Calculated properties

Within r²SCAN+rVV10, GaInAl₂N₃As [Amm2, no. 38] (remark: doubtful: it includes the strain energy of another functional's geometry) is found to have an enthalpy of mixing ΔH_mix from the Amm2 end members In₃GaN₃As and Al₃GaN₃As of -74.92 meV atom⁻¹.